Calculated properties

We ran r²SCAN on rhombohedral TlBiS2 (thallium bismuth sulfide) in R-3m and found that its formation enthalpy is -0.5 eV per atom. When ZnZr3N4 in I4/mmm (on the lattice of MgZr3N4) is calculated with r²SCAN, the electrical resistivity at 300 K is 32 μΩ·cm. We ran GGA-PBEsol on rhombohedral Ca2LaTaO6 in R-3 and found that its volume per atom is 14 A^3/atom. We ran GGA-PBEsol on orthorhombic ScCoC2 in Amm2 and found that its volume per atom is 10 A^3/atom. We ran r²SCAN on tetragonal KLiO in I4/mmm and found that its formation enthalpy is -1.5 eV per atom. When trigonal Ni3AuSn2 in P-3m1 is calculated with r²SCAN, the formation enthalpy is -0.1 eV per atom. As measured, unstrained ZrSi (phase not stated) has a band gap of 0 eV (metallic, no gap). We ran HISS on beta-zirconium monosilicide (+1.2% axial strain in the [010] direction) and found that its calculated bandgap energy is 0.0 eV. We ran r²SCAN on trigonal Cu3Sc3SeS5 in P31m and found that its G_Hill is 7.01 GPa, its E_Hill is 20.30 GPa, its elastic stiffness constant C11 is 94.32 GPa, its elastic stiffness constant C12 is 59.44 GPa and its elastic stiffness constant C13 is 49.57 GPa.